Computed values

formula, symmetry, functional, polycrystalline shear wave velocity [km s⁻¹], θD^el [K]
ZnCdRh4O8, F-43m, DFT (LDA), 2.490, 374.8
intermetallic Ti4FeCo3, Im-3m, EAM (force field), 2.460, 341.5
intermetallic Zr2AlRu3, P-3m1, DFT-PBEsol, 3.211, 426.8
Zr3ScB2C4, Amm2, PET-OMAD-S (machine-learned potential), 4.156, 608.2